Calculated properties

Within DFT (PBE), hexagonal TiN (P63/mmc) (uniaxial strain ε = +2% along [11-20]) is found to have a density of states within about 0.2 eV of the Fermi level of 0.542 states/eV per atom.